Calculated properties

When the gas-phase ion-pair formation e⁻ + IrMe3 → IrMe2⁺ + CH3⁻ + e⁻ is calculated with ωB97M-V//ωB97X-D3(BJ) (remark: not checked against measurements; includes a large, rough spin-orbit shift), the thermochemical threshold energy at 0 K is 10.45 eV.
When dissociative electron attachment to gas-phase TaCl3Br yielding Br⁻ and TaCl3 is calculated with B2GP-PLYP-D3(BJ)//ωB97X-D3(BJ) (remark: not checked against measurements; a ground state's spin is unsure), the thermochemical threshold energy at 0 K is 0.55 eV.
We ran r2SCAN-D4//ωB97X-D3(BJ) on the gas-phase dissociative electron attachment e⁻ + GeCl2(NCMe) → GeCl(NCMe) + Cl⁻ (NCMe: acetonitrile) (remark: not checked against measurements) and found that its thermochemical threshold energy at 0 K is 0.39 eV.
When the gas-phase dissociative electron attachment e⁻ + SnH2(NH2) → SnH2⁻ + NH2 is calculated with CCSD(T)//ωB97X-D3(BJ) (remark: not checked against measurements), the thermochemical threshold energy at 0 K is 0.88 eV.
When the gas-phase dissociative ionization e⁻ + B(SiCl3)Cl2 → BCl2 + SiCl3⁺ + 2 e⁻ is calculated with r2SCAN-D4//ωB97X-D3(BJ) (remark: not checked against measurements), the thermochemical threshold energy at 0 K is 11.37 eV.
We ran B2GP-PLYP-D3(BJ)//ωB97X-D3(BJ) on the gas-phase ion-pair formation e⁻ + Cu(acac)(OH2) → Cu(acac)⁻ + H2O⁺ + e⁻ (acac: acetylacetonato) (remark: not checked against measurements) and found that its thermochemical threshold energy at 0 K is 12.90 eV.
We ran r2SCAN-D4//ωB97X-D3(BJ) on the dissociative attachment of a free electron to WCl(OH) (gas phase, products W(OH)⁻ and Cl) (remark: not checked against measurements; a ground state's spin is unsure) and found that its thermochemical threshold energy at 0 K is 3.85 eV.
When the dissociative (e,2e) reaction of gas-phase SiF3(NCO) leading to neutral SiF2(NCO) and the F⁺ ion is calculated with CCSD(T)//ωB97X-D3(BJ) (remark: not checked against measurements), the thermochemical threshold energy at 0 K is 24.39 eV.
When the gas-phase ion-pair formation e⁻ + SnMeCl2 → SnCl2⁻ + CH3⁺ + e⁻ is calculated with CCSD(T)//ωB97X-D3(BJ) (remark: not checked against measurements), the thermochemical threshold energy at 0 K is 9.15 eV.
We ran B2GP-PLYP-D3(BJ)//ωB97X-D3(BJ) on the gas-phase dissociative ionization e⁻ + MoCpCl(CO)2 → MoCpCl(CO)⁺ + CO + 2 e⁻ (remark: not checked against measurements; a ground state's spin is unsure) and found that its thermochemical threshold energy at 0 K is 8.63 eV.
We ran B2GP-PLYP-D3(BJ)//ωB97X-D3(BJ) on the gas-phase dissociative electron attachment e⁻ + InMe2I → InMe2⁻ + I (remark: not checked against measurements) and found that its thermochemical threshold energy at 0 K is 2.00 eV.
We ran ωB97M-V//ωB97X-D3(BJ) on the gas-phase dissociative ionization e⁻ + AsMe2(NCO) → AsMe(NCO)⁺ + CH3 + 2 e⁻ (remark: not checked against measurements) and found that its thermochemical threshold energy at 0 K is 10.62 eV.
When the gas-phase dissociative electron attachment e⁻ + AlMe2(StBu) → AlMe2⁻ + StBu is calculated with ωB97M-V//ωB97X-D3(BJ) (remark: not checked against measurements), the thermochemical threshold energy at 0 K is 3.13 eV.
We ran PBE0-D3(BJ)//ωB97X-D3(BJ) on the dissociative attachment of a free electron to CCl3O (gas phase, products COCl2⁻ and Cl) (parent molecule: trichloromethoxy radical) (remark: not checked against measurements) and found that its thermochemical threshold energy at 0 K is -1.72 eV.
When dissociative electron ionisation of isolated RhBr(CO) (products: RhBr, CO⁺, 2 e⁻) is calculated with r2SCAN-D4//ωB97X-D3(BJ) (remark: not checked against measurements), the thermochemical threshold energy at 0 K is 16.12 eV.
We ran PBE0-D3(BJ)//ωB97X-D3(BJ) on the gas-phase dissociative ionization e⁻ + TaCl2(NMe2) → TaCl(NMe2)⁺ + Cl + 2 e⁻ (remark: not checked against measurements; a ground state's spin is unsure) and found that its thermochemical threshold energy at 0 K is 11.35 eV.
We ran B2GP-PLYP-D3(BJ)//ωB97X-D3(BJ) on the gas-phase ion-pair formation e⁻ + furan → C4H3O⁺ (SMILES [c]1ccoc1) + H⁻ + e⁻ (remark: not checked against measurements) and found that its thermochemical threshold energy at 0 K is 13.48 eV.
When the gas-phase ion-pair formation e⁻ + IrCp(NCMe) → Ir(NCMe)⁺ + Cp⁻ + e⁻ (NCMe: acetonitrile) is calculated with r2SCAN-D4//ωB97X-D3(BJ) (remark: not checked against measurements), the thermochemical threshold energy at 0 K is 8.94 eV.
When the gas-phase dissociative ionization e⁻ + Cu(acac)(CO) → Cu(acac)⁺ + CO + 2 e⁻ (acac: acetylacetonato) is calculated with ωB97M-V//ωB97X-D3(BJ) (remark: not checked against measurements; the double hybrid and the other functionals disagree), the thermochemical threshold energy at 0 K is 9.13 eV.
We ran ωB97M-V//ωB97X-D3(BJ) on the gas-phase ion-pair process e⁻ + MoCl(NH2) → MoCl⁺ + NH2⁻ + e⁻ (remark: not checked against measurements) and found that its thermochemical threshold energy at 0 K is 10.68 eV.
When the gas-phase dissociative ionization e⁻ + tBuI → CH3CICH3⁺ + CH3 + 2 e⁻ (parent molecule: tert-butyl iodide) is calculated with CCSD(T)//ωB97X-D3(BJ), the thermochemical threshold energy at 0 K is 10.86 eV.
We ran ωB97M-V//ωB97X-D3(BJ) on the gas-phase DEA reaction CF3CH=CF2 + e⁻ → CF3CHCF + F⁻ (parent molecule: 1,1,3,3,3-pentafluoropropene) (remark: not checked against measurements) and found that its thermochemical threshold energy at 0 K is 2.21 eV.
When gas-phase dissociative attachment (e + WO2(OH) → OH + WO2⁻) is calculated with PBE0-D3(BJ)//ωB97X-D3(BJ) (remark: not checked against measurements), the thermochemical threshold energy at 0 K is 3.18 eV.
When the gas-phase dissociative ionization e⁻ + AsH2(OEt) → AsH2 + OEt⁺ (rearranged) + 2 e⁻ is calculated with r2SCAN-D4//ωB97X-D3(BJ) (remark: not checked against measurements), the thermochemical threshold energy at 0 K is 9.03 eV.
When gas-phase ion-pair production with cation rearrangement (e⁻ + V(O)H3 → V(O)H2⁺ + H⁻ + e⁻) is calculated with CCSD(T)//ωB97X-D3(BJ) (remark: not checked against measurements; some of this molecule's thresholds have a large triples correction), the thermochemical threshold energy at 0 K is 9.00 eV.
When the gas-phase dissociative electron attachment e⁻ + ZnCl(NEtMe) → ZnCl + NEtMe⁻ is calculated with r2SCAN-D4//ωB97X-D3(BJ) (remark: not checked against measurements), the thermochemical threshold energy at 0 K is 2.19 eV.
We ran r2SCAN-D4//ωB97X-D3(BJ) on the gas-phase dissociative ionization e⁻ + BCl(NEtMe) → B(NEtMe) + Cl⁺ + 2 e⁻ (remark: not checked against measurements) and found that its thermochemical threshold energy at 0 K is 17.17 eV.
When the gas-phase ion-pair formation e⁻ + MoCp(CO)(NO) → Mo(CO)(NO)⁺ + Cp⁻ + e⁻ is calculated with B2GP-PLYP-D3(BJ)//ωB97X-D3(BJ) (remark: not checked against measurements; the double hybrid and the other functionals disagree), the thermochemical threshold energy at 0 K is 10.98 eV.
We ran PBE0-D3(BJ)//ωB97X-D3(BJ) on the gas-phase dissociative electron attachment e⁻ + WOCl4(SMe2) → WOCl3(SMe2)⁻ + Cl (remark: not checked against measurements) and found that its thermochemical threshold energy at 0 K is 0.60 eV.
When the dissociative attachment of a free electron to C2H (gas phase, products CH⁻ and C) (parent molecule: ethynyl radical) is calculated with CCSD(T)//ωB97X-D3(BJ) (remark: not checked against measurements), the thermochemical threshold energy at 0 K is 6.31 eV.
When the gas-phase ion-pair formation e⁻ + iPrCpH → C7H9⁺ (SMILES C[CH]C1=CC=CC1) + CH3⁻ + e⁻ (parent molecule: 1-isopropylcyclopentadiene) is calculated with ωB97M-V//ωB97X-D3(BJ) (remark: not checked against measurements), the thermochemical threshold energy at 0 K is 9.37 eV.
We ran PBE0-D3(BJ)//ωB97X-D3(BJ) on the gas-phase dissociative ionization e⁻ + ZrCl3(OSiMe3) → ZrCl2(OSiMe3)⁺ (rearranged) + Cl + 2 e⁻ (remark: not checked against measurements) and found that its thermochemical threshold energy at 0 K is 11.59 eV.